HgGaAlO<sub>4</sub> (110) surface (Imma); DFT (r2SCAN) (remark: on (110), with the saddle 0.71 eV below the gas); barrier to splitting gaseous H2O in the try's functional 0.00 eV
La<sub>3</sub>AlO<sub>6</sub> (110) surface (Cmc2<sub>1</sub>); DFT (r2SCAN) (remark: on (110), with the saddle 1.09 eV below the gas); barrier to splitting gaseous H2O in the try's functional 0.00 eV